Simulation summary

free-standing α-Ga2O3(11-20) thin film (corundum, R-3c, 3 cation layers), indexed on a 5.0 × 5.0 × 13.4 Å cell, bare / r2SCAN+rVV10 (remark: not checked against measurements) / energy of the crystal that it was cut from relative to the bulk β (C2/m) phase -1.3 meV per cation